DFT results

GGA-PBEsol run on ordered Sc0.6Al0.4N (C2/m), -3% biaxial strain parallel to (100) finished: E(ε) − E(0) = 30.33 meV per atom, average of the two in-plane principal stresses (tension taken as positive) = -16.47 GPa